Simulation summary

Compound, Symmetry, System, Method, Remark, Result
Heusler MnCo2Sn, -, "Zn replacing Mn, substituted fraction x = 1/8", r2SCAN meta-GGA, -, substitution energy 1.13 eV
SrRh2SiAs, "I4mm, no. 107", "neutral Si vacancy, 25-atom supercell, elemental reference states", r2SCAN meta-GGA, -, defect formation energy 2.20 eV
Sc2LiGa2, "P4/mbm, no. 127", -, GAM, doubtful: it relaxed to a cell whose proportions differ from the given one's by over 8%, energy of formation -0.30 eV per atom
LiTiSi2O6 clinopyroxene, "C2/c, no. 15", -, r2SCAN meta-GGA, -, largest spin moment on one atom 0.724 μB